Calculated properties

We ran scalar-relativistic PBE0 on a neutral Ar atom interacting with a neutral Mn atom in vacuum (lowest-lying state found, unrestricted orbitals) (remark: unlike r2SCAN's) and found that its net number of unpaired electrons at 1.5 Å is 5.
We ran scalar-relativistic r2SCAN on an isolated pair of neutral Cr and Pt atoms (lowest electronic state found, spin-unrestricted) and found that its net number of unpaired electrons at 0.7 Å is 4, its net number of unpaired electrons at 0.8 Å is 4, its net number of unpaired electrons at 0.9 Å is 4, its net number of unpaired electrons at 1 Å is 4, its net number of unpaired electrons at 1.1 Å is 4 and its net number of unpaired electrons at 1.2 Å is 4.
When a neutral Cu atom interacting with a neutral Os atom in vacuum (lowest-lying state found, unrestricted orbitals) is calculated with scalar-relativistic LDA (remark: unlike r2SCAN's), the net number of unpaired electrons at 0.8 Å is 1, the net number of unpaired electrons at 0.9 Å is 1, the net number of unpaired electrons at 1 Å is 1, the net number of unpaired electrons at 1.1 Å is 1 and the net number of unpaired electrons at 1.5 Å is 1.
We ran scalar-relativistic ωB97M-V on an isolated pair of neutral Ga and Cd atoms (lowest electronic state found, spin-unrestricted) (remark: unlike r2SCAN's) and found that its net number of unpaired electrons at 1.4 Å is 1.
When a neutral Ni atom interacting with a neutral Bi atom in vacuum (lowest-lying state found, unrestricted orbitals) is calculated with scalar-relativistic Hartree-Fock (remark: unlike r2SCAN's), the net number of unpaired electrons at 0.35 Å is 5, the net number of unpaired electrons at 1.6 Å is 3, the net number of unpaired electrons at 1.8 Å is 3, the net number of unpaired electrons at 2 Å is 3 and the net number of unpaired electrons at 2.2 Å is 5.
We ran scalar-relativistic r2SCAN on an isolated pair of neutral He and Te atoms (lowest electronic state found, spin-unrestricted) and found that its net number of unpaired electrons at 0.1 Å is 0.00, its net number of unpaired electrons at 0.125 Å is 0.00, its net number of unpaired electrons at 0.15 Å is 0.00, its net number of unpaired electrons at 0.2 Å is 0.00, its net number of unpaired electrons at 0.25 Å is 0.00 and its net number of unpaired electrons at 0.3 Å is 0.00.
We ran scalar-relativistic r2SCAN on a neutral Rh atom interacting with a neutral Pb atom in vacuum (lowest-lying state found, unrestricted orbitals) and found that its net number of unpaired electrons at 1.6 Å is 1, its net number of unpaired electrons at 1.8 Å is 1, its net number of unpaired electrons at 2 Å is 1, its net number of unpaired electrons at 2.2 Å is 1 and its net number of unpaired electrons at 2.4 Å is 1.
We ran scalar-relativistic MP2 on a neutral Ti atom interacting with a neutral Ru atom in vacuum (lowest-lying state found, unrestricted orbitals) (remark: unlike r2SCAN's) and found that its net number of unpaired electrons at 0.3 Å is 0.00, its net number of unpaired electrons at 0.35 Å is 0.00, its net number of unpaired electrons at 0.45 Å is 2 and its net number of unpaired electrons at 0.5 Å is 2.
When a neutral Li atom interacting with a neutral Be atom in vacuum (lowest-lying state found, unrestricted orbitals) is calculated with scalar-relativistic r2SCAN, the net number of unpaired electrons at 1.2 Å is 3, the net number of unpaired electrons at 1.3 Å is 1, the net number of unpaired electrons at 1.4 Å is 1, the net number of unpaired electrons at 1.5 Å is 1, the net number of unpaired electrons at 1.6 Å is 1 and the net number of unpaired electrons at 1.8 Å is 1.
When a neutral Fe atom interacting with a neutral Co atom in vacuum (lowest-lying state found, unrestricted orbitals) is calculated with scalar-relativistic r2SCAN, the net number of unpaired electrons at 1.3 Å is 3, the net number of unpaired electrons at 1.4 Å is 5, the net number of unpaired electrons at 1.5 Å is 5, the net number of unpaired electrons at 1.6 Å is 5, the net number of unpaired electrons at 1.8 Å is 5 and the net number of unpaired electrons at 2 Å is 7.
We ran scalar-relativistic ωB97M-V on a neutral Be atom interacting with a neutral Xe atom in vacuum (lowest-lying state found, unrestricted orbitals) (remark: unlike r2SCAN's) and found that its net number of unpaired electrons at 0.45 Å is 0.00, its net number of unpaired electrons at 1 Å is 0.00, its net number of unpaired electrons at 1.1 Å is 0.00 and its net number of unpaired electrons at 1.6 Å is 0.00.
When a neutral Zr atom interacting with a neutral In atom in vacuum (lowest-lying state found, unrestricted orbitals) is calculated with scalar-relativistic r2SCAN, the net number of unpaired electrons at 0.7 Å is 3, the net number of unpaired electrons at 0.8 Å is 3, the net number of unpaired electrons at 0.9 Å is 3, the net number of unpaired electrons at 1 Å is 3, the net number of unpaired electrons at 1.1 Å is 3 and the net number of unpaired electrons at 1.2 Å is 5.